Calculated properties

Formula & Case & Functional & Remark & Result \\
\hline
amorphous In-Ga oxide (In:Ga = 1:2) & H atom (of a hydroxyl; nearest O at 0.974 and 1.96 Å; its O has Ga at 1.83 Å (which has 4 O), In at 2.19 Å (6 O)) at interstitial H (charge -1; as a hydroxyl; nearest metals Ga at 2.5 Å, In at 2.7 Å, Ga at 2.8 Å, Ga at 3.0 Å and In at 3.1 Å) & LAK on r2SCAN geometries & such values missed their lab check, which had only other elements; a learned potential made the glass; metals trap two of the electrons, and in HSE06 such forms are almost never as stable as charge +1 & C_Q (e²qQ/h) of ²H 0.261 MHz; EFG asymmetry parameter η 0.09 \\
an extra Cl atom in amorphous W36Si14N50 & mean over cells, without zero-point energy & PBEsol on rescaled r2SCAN geometries & not checked against measurements; a cell of the glass isn't fully settled; a site's energy may be too low, if the glass itself settled; a most stable site has a host atom moved to another place, and a lower one may have been missed; a learned potential made the glass & solution energy E$_s$ per dissolved atom at the energetically preferred site, from Cl$_2$ gas -1.19 eV \\
hexagonal BN & point defect H$_\text{i}$, spin magnetic moments of 0 and 1 μB in charge states +1 and 0, respectively & HSE06 & one charge is never the lowest (negative U); the carrier changes its orbital on the way; from an extrapolated curve; such barriers missed their lab check, and real ones can be far lower & classical electron capture barrier at charge +1 from the configuration coordinate diagram 0.04 eV \\
Si$_{0.5}$Ge$_{0.5}$(100), with OH on each dimer's Si and H on its Ge, on alternate sides of the row & band of the Si-O stretch of OH bonded to Si (mixed with the bend of OH bonded to Si; motion of the slab's own bonds; the lower in wavenumber of 2 such; 3 modes per cell) at the reacting site before the step O-H* + SiMe3(NMe2) → O-SiMe3* + HNMe2, A$_{cell}$ = 1.2 nm² & PBEsol & not checked against measurements; one random arrangement of the alloy; rough, from few k-points & in-plane infrared intensity I$_x$ + I$_y$ per cell 410 km/mol \\
solid Cr(C8H10O2)(CO)3 (C8H10O2 has SMILES COc1cccc(OC)c1) & molecular solid, orthorhombic Pnma, 8 formula units per unit cell & rev-vdW-DF2 & this method missed its lab check on differences between like compounds; the volume may be wrong, to judge by measurements & ΔE$_{ZPE}$ (gas minus crystal) -4.4 kJ/mol \\
bond scission in Ni(CH$_2$CHCH$_2$)$_2$* to give Ni(CH$_2$CHCH$_2$)* and CH$_2$CHCH$_2$* on Si-terminated NiSi$_2$(111) with a pre-existing H adlayer of 7.8 atoms per nm² & lateral cell area: 1.15 nm² & optB88-vdW//rev-vdW-DF2 & the same calculation in rev-vdW-DF2 missed its lab check on clean surfaces' barriers; the layer rearranges into a higher form than its reference, and a lower one may exist & E$_a$ from the adsorbed reactant 0.37 eV \\
cleavage of the Si–Ge bond by aqueous OH⁻ in the SiH(GeH$_3$)F-GeH$_3$ cluster model of SiGe & with 3 extra explicit water molecules and 1 M etchant, via an associative route & ωB97M-V/SMD//B3LYP-D4 & this method missed its lab check; ωB97M-V's barriers for Ge and SiGe are far above those from measured etch rates & ΔG‡ at 25 °C (maximum rise in G from the reactants or any prior minimum) 32.5 kJ/mol; log10(k$_{Eyring}$/s⁻¹) per bond at 25 °C with 1 mol/L etchant 7.1; log_10 of the per-bond second-order Eyring rate constant (M⁻¹ s⁻¹) at 25 °C in the dilute limit 7.1 \\
OH-terminated α-cristobalite SiO$_2$(101) with 4.9 single Si-OH groups per nm² & band of the Hf-Cl stretch of Cl bonded to Hf (the higher in wavenumber of 2 such; one mode per cell) at the reacting site after the step O-HfCl3* + MeOH → O-HfCl2(OMe)* + HCl (earlier: HfCl4 binds at O-H and loses Cl as HCl), A$_{cell}$ = 1.6 nm² & PBEsol & such values missed their lab check in r2SCAN+rVV10; the product may have lower forms; less sure, as it couples to atoms that were held & harmonic vibrational wavenumber ν̃ 368 1/cm \\